formula	space group	case	theory	remark	result
In3AlP3As	Pmm2, orthorhombic	on the lattice of Ga3AlP3As	HSE06	-	mean distance to the nearest neighbour 2.365 Å; mean distance from the In site to its 4 nearest neighbours 2.423 Å
ScCo4Zn	F-43m, cubic	+4.5% uniaxial strain along [111]	PET-OMat-S (machine-learned potential)	without LO-TO splitting	top optical phonon 336 cm⁻¹
Ta2CoAl3	R-3m, rhombohedral	-	r2SCAN+rVV10	-	energy of formation -0.41 eV per atom
Ti3Sn	Pm-3m	+1% uniaxial strain along [111], other dimensions held	vdW-DF-cx	doubtful	mean Fermi velocity 1.873 10⁵ m/s
Ta3Al2Si4	C2, monoclinic	-	PBEsol	-	energy of formation -0.47 eV per atom
VW	Cmmm	-	SOGGA11	-	density of states within about 0.2 eV of the Fermi level 1.031 states/eV per atom; mean Fermi velocity 4.420 10⁵ m/s
PtSeS	P2/m, monoclinic	-	BEEF-vdW	doubtful: it relaxed to a cell whose proportions differ from the given one's by over 8%	volume 23.4 Å³ per atom
Ta3W2	R-3m	-	PET-OMAD-S (machine-learned potential)	-	energy of formation -0.09 eV per atom